We ran PBE on the AlCo (10-10) surface (R-3m) (3.9 Å film) and found that its average nearest-neighbor distance ⟨dNN⟩ is 2.371 Å, its slab thickness d between the centres of the outermost atoms is 2.700 Å and its shortest nearest-neighbor distance is 2.349 Å.

When the (0001) surface of corundum-type Ti2O3 (R-3c) (6.9 Å film) is calculated with PBEsol, the average nearest-neighbor distance ⟨dNN⟩ is 1.914 Å, the slab thickness d between the centres of the outermost atoms is 5.540 Å and the shortest nearest-neighbor distance is 1.822 Å.